{"compound": "GeSb2Se2Te2", "system": "neutral Se vacancy (6-fold site) in a sheet, 28-atom cell, from the pure elements", "method": "MACE-MPA-0+D3(BJ) (machine-learned potential)", "E_f [eV]": 1.44}